barium calcium palladium silicide BaCaPdSi3 (Fmmm, orthorhombic) | DFT-r2SCAN | states at the Fermi level per eV per atom of its element (Ba 5d) 0.40 | states at the Fermi level per eV per atom of its element (Ca 3d) 0.24 | states at the Fermi level per eV per atom of its element (Pd 4d) 0.23 | states at the Fermi level per eV per atom of its element (Si 3p) 0.41
Sc6P2S3 (C2/m, monoclinic) | DFT-r2SCAN | nearest neighbours (Sc–S) 2.55 Å | nearest neighbours (Sc–P) 2.57 Å
Y12Co6Al intermetallic (Im-3, cubic) | r2SCAN with spin–orbit coupling | orbital moments (spins along a, Y) -0.004 μB | orbital moments (spins along a, Co) 0.047 μB
barium calcium indium oxide Ba2CaIn2O6 (I4/mmm, tetragonal) | DFT-HSE06 | theoretical least direct gap 3.10 eV | theoretical band gap with spin-orbit coupling 2.29 eV
NiSbF (Pmmn, orthorhombic) | DFT-r2SCAN | mean interband ε2 from 800 to 2500 nm 21
Sc4RhCu2Ag intermetallic (R-3m, rhombohedral) | DFT-r2SCAN | unscreened plasma energy of free electrons 4.85 eV | least unscreened plasma energy over polarisations 4.65 eV | lowest plasmon 12.45 eV | plasmonic quality −ε1/ε2 at 633 nm 0.53 | sunlight absorbed by an opaque piece 41 % | daylight through a 10 nm film 51 %
RbAc2I7 (Cmmm) | r2SCAN+rVV10 | energy above hull 131 meV/atom | cohesive energy 3.57 eV/atom | density 4.42 g/cm³ | formation energy with spin-orbit coupling -1.683 eV/atom
Hf4SbAs2P (P-6m2, hexagonal) | DFT-r2SCAN | states at the Fermi level 0.24 per eV per atom